Calculated properties

With HSE06 hybrid DFT, we obtain for migration of the Ti interstitial in C in Fd-3m (path: the lowest for long-range travel, charge 0) a diffusion energy barrier of 1.38 eV. Calculations on an O atom (bonded to 2 Ga and 1 Zn; 2.65 Å from the defect) at interstitial H (charge +1; as a hydroxyl; nearest metals Ga at 2.4 Å, In at 2.6 Å, Zn at 2.7 Å, Zn at 2.7 Å and Ga at 2.9 Å) in a-InGaZnO4 (cooling rate 3 K/ps) with LAK on r2SCAN geometries (remark: such values missed their lab check; a learned potential made the glass) yield a ¹⁷O NMR quadrupolar coupling parameter C_Q of 4.39 MHz. With GGA-PBEsol, we obtain for Si-substituted ZrO2 with the tetragonal P42/nmc structure and an Si cation fraction of 6.25% (polar-phase (111) in-plane lattice, ε∥ = -3%, this phase in its lowest-energy epitaxial orientation, single quasirandom Zr30Si2O64 supercell) (remark: not checked against measurements; the tetragonal cell is distorted, and is tetragonal only on average) an average ion-clamped dielectric constant ε∞ of 5.38. Calculations on a silicon–nitrogen divacancy in sinoite (Si2N2O) (most stable configuration of each charge state) with DD-r2SCAN (remark: the supercell may bias an open shell's anisotropy; not checked against measurements) yield a lowest principal value of the force dipole tensor at defect charge q = 0 (positive when it dilates the crystal) of -45.6 eV, an intermediate eigenvalue of the elastic dipole tensor in charge state 0 (positive for lattice expansion) of -0.5 eV and a largest eigenvalue of the defect force-dipole tensor at charge 0 (positive when the defect expands the lattice) of 0.8 eV. Calculations on atomic Cl on bare a-HfO2 (adsorbate loading of 0.84 per nm²) with r2SCAN+rVV10 (remark: one small patch, and a learned potential made the glass) yield a substrate deformation energy E_def,sub of 0.74 eV, an interaction term of the adsorption energy, with adsorbate and surface in their deformed geometries of -2.60 eV, a nonlocal vdW term of the adsorption energy of -0.16 eV, a change in zero-point energy upon adsorption of 0.03 eV and a harmonic wavenumber of the highest-frequency adsorbate mode of 257 cm^-1. With HSE06 hybrid DFT, we obtain for a Na dopant on a Si site in alpha-quartz SiO2 (remark: not converged with the cell's size; the host's gap may be too narrow) a (3+/+) CTL above the VBM of 0.94 eV and a (3+/+) CTL below the CBM of 6.88 eV. With RPBE, we obtain for off-center O on W's site in W in Im-3m (remark: not checked against measurements) a formation energy relative to the most stable O site of 0.20 eV. Calculations on the reaction [HfCl(OH)3(H2O)2] + Cl⁻ + H⁺ ⇌ [HfCl2(OH)2(H2O)2] + H2O in aqueous solution with r2SCAN-D4/SMD//B3LYP-D4 with 12 explicit outer waters (remark: not checked against measurements, and ωB97M-V/SMD's mean absolute error on binding constants is 1.8 log units) yield a log10 equilibrium constant (25 °C) of -2.4. Calculations on HF adsorbed on bare θ-TaN(0001), ending in Ta (coverage 1.12 per nm², reacted: split into F (on Ta) and H (on Ta), 1 F-H bond opened) with vdW-DF2 (remark: the surface is metastable, as it has a lower form) yield a shortest bond from adsorbate F to surface Ta of 2.25 angstrom. Calculations on water-induced Si–O bond rupture facilitated by aqueous H3PO4 in the organosilicate low-k model compound Si(OSiH3)(CH3)2-OSiH3 (3 extra explicit H2O, [etchant] = 1 M, associative alternative to the lowest pathway found) with r2SCAN-D4/SMD//B3LYP-D4 (remark: this method missed its lab check) yield a Gibbs energy of activation at 25 °C taken as the largest increase from the reactants or any preceding minimum of 110.1 kJ mol⁻¹. Calculations on the gas-phase reaction Li(acac) → Li + acac (acac: acetylacetonato) with r2SCAN-D4//PBE0-D3(BJ) (remark: not checked against measurements) yield a BDE at 298 K of 470.2 kJ mol⁻¹. Calculations on a Zn atom (neighbours O at 2.00, 2.02, 2.03 and 2.47 Å; H at 1.66 Å; nearest metal Zn at 3.00 Å; 1.66 Å from the defect) at interstitial H (charge -1; as H on metal; nearest metals Zn at 1.7 Å, In at 2.0 Å, Zn at 2.4 Å, Ga at 3.2 Å and In at 3.2 Å) in a-InGaZnO (In:Ga:Zn = 4:2:3) with HSE06 on r2SCAN geometries (remark: such values missed their lab check; a learned potential made the glass; usually not the lowest form at this charge) yield a ⁶⁷Zn C_Q of 9.7 MHz and a quadrupole asymmetry parameter η of 0.75.